DFT results

Calculations on tantalum at the yttrium position (14-fold site) in Y6NiIn2 (No. 189) (1 in 18) with DFT (r2SCAN) yield an a-axis length of 8.669 Å, a unit-cell parameter c of 3.759 Å, a mean distance between the dopant and its 2 nearest neighbours of 2.420 Å and a ΔV_atom/V_atom of -1.922 %.